Calculated properties

Compound & Symmetry & System & Functional & Remark & Result \\
\hline
RbCrSe$_{2}$(11$\bar{2}$0) & No. 164 & 5.7 Å film & DFT (r2SCAN) & - & electron affinity 3.57 eV \\
LaAuSi & No. 63 & - & HISS & - & calculated band-gap energy 0.00 eV \\
RuPt$_{4}$Pd(110) & No. 123 & 5.8 Å film & DFT (r2SCAN) & - & work function Φ 5.41 eV \\
Ru2Rh & P-3m1 & neutral Ru-on-Rh antisite, 54-atom cell & DFT (r2SCAN) & - & average DOS within approximately ±0.4 eV of the Fermi level 0.973 states/eV per atom \\
Pd5Ni4 & Immm & (010) surface, 8.0 Å film & DFT (r2SCAN) & - & work function Φ 4.40 eV \\
Ta$_{4}$VMn$_{5}$ & No. 123 & - & PET-OMat-S (machine-learned potential) & without LO-TO splitting & maximum zone-center phonon frequency (no LO-TO splitting) 334 1/cm \\
V3W3Cr2 & Immm & (010) surface, 6.4 Å film & hybrid DFT (HSE06) & - & average DOS within approximately ±0.2 eV of the Fermi level 0.769 states/eV per atom \\
Co$_{4}$Ni$_{8}$Cu & No. 12 & - & EAM (force field) & - & lowest ω$_{opt}$(Γ) (< 0 if imaginary) 83.55 1/cm \\
BeCdSe2 & I-42d & - & DFT (r2SCAN) & - & unit cell dimension a 5.737 Å; cell length c 10.82 Å \\
Cu$_{2}$GeTe$_{3}$ & No. 9 & Ga-for-Ge substitution, 1 in 6 & WC & doubtful: it includes the strain energy of another functional's geometry & energy of substitution -0.91 eV \\
Rb$_{2}$Cd$_{2}$OS$_{2}$ & No. 2 & - & hybrid DFT (HSE06) & - & calculated band-gap energy 2.73 eV \\
AgCuHgSiSe$_{4}$ & No. 82 & In-for-Hg substitution, 1 in 4 & vdW-DF2 & doubtful: it includes the strain energy of another functional's geometry & energy of substitution -0.93 eV \\
Sc$_{2}$CrH$_{6}$(111) & No. 225 & 7.5 Å film & HISS & - & ionization potential (IP) 3.64 eV \\
MgPb6S7 & C2/m & (100) surface, 12.9 Å film & optB86b-vdW & - & electron affinity 3.38 eV \\
Cu$_{10}$In$_{5}$B$_{5}$AsS$_{19}$ & No. 1 & - & DFT (r2SCAN) & - & largest atomic spin magnetic moment 0.151 μ_B \\
InGaS2 & C2/c & - & DFT-PBEsol & without LO-TO splitting & maximum zone-center phonon frequency (no LO-TO splitting) 376 1/cm \\